orthorhombic MnPd3Ge2 (manganese palladium germanide) (Pmc21, No. 26) by DFT-r2SCAN -> volume 15.2 Å³ per atom
tetragonal HfTe (hafnium telluride) (P4/nmm, No. 129) by optB86b-vdW -> energy of formation -0.69 eV per atom
monoclinic Sc4SeS5 (C2/m, No. 12) by r²SCAN+rVV10 -> net moment 0.00 μB per atom
monoclinic La2IrO6 (lanthanum iridium oxide) (P21/c, No. 14) by DFT-r2SCAN -> largest atomic moment 1.11 μB, magnetisation 0.00 T, lead of parallel spins over the best other order -21 meV per magnetic atom
rhombohedral Th3NpN6 (thorium neptunium nitride) (R-3, No. 148) by DFT-r2SCAN (remark: the magnetic order is undecided) -> largest atomic moment 1.19 μB, magnetisation 0.00 T, lead of parallel spins over the best other order -2 meV per magnetic atom
triclinic Li2MnVP2O8F2 (P-1, No. 2) by DFT-HSE06 -> free path beyond which half of the heat is carried at 300 K by the Boltzmann equation in HSE06 9.4 nm, share of the heat-carrying phonons' scattering that is by four-phonon collisions at 300 K by the Boltzmann equation in HSE06 19.5 %
orthorhombic Th-Re-Al compound ThRe2Al10 (Cmcm, No. 63) by DFT-r2SCAN -> spin polarisation of the current, negative for the minority spin 0.00 %, lowest plasma frequency of any direction 2.09 eV, highest plasma frequency of any direction 2.50 eV, resistivity times mean free path 27.4 10⁻¹⁶ Ω m², resistivity times mean free path, along the best axis 24.6 10⁻¹⁶ Ω m², resistivity times mean free path, along the worst axis 30.9 10⁻¹⁶ Ω m²
Sc3RuC4 (Immm), (001) surface by DFT-r2SCAN -> surface energy 1.90 J/m²
La2OSe2 (P21/c) by r²SCAN+rVV10 -> shear modulus 33 GPa, Young's modulus 87 GPa
Sr9Cu2Zn4O14 (C2/m) by HSE06, on the structure from r²SCAN, of the electrons alone, at long wavelengths -> birefringence in HSE06 0.040, refractive index in HSE06 1.898
monoclinic Mg3SrGeN4 (Cm, No. 8) by DFT-r2SCAN -> density 4.07 g/cm³, energy above competing phases 65 meV/atom, cohesive energy 4.16 eV/atom
wurtz-kesterite ZnAg2SiS4 by an optimally tuned hybrid with spin-orbit coupling -> computed band gap 3.46 eV [measured: optical gap = 3.28 eV]
HgPb2Sb2 (I4/mmm) by r²SCAN+rVV10 -> energy of formation 0.10 eV per atom
Ba2Ag2HfSe5 (C2/m) by r²SCAN+rVV10 -> density 6.71 g/cm³, energy above competing phases 30 meV/atom, cohesive energy 4.56 eV/atom
Ag4Zn3 (I4/mmm) by DFT-r2SCAN -> density 9.39 g/cm³, energy above competing phases 21 meV/atom, states at Fermi level 0.26 per eV per atom
tetragonal Ba2Ag6As5 (barium silver arsenide) (I4/mmm, No. 139) by DFT-r2SCAN -> volume 22.7 Å³ per atom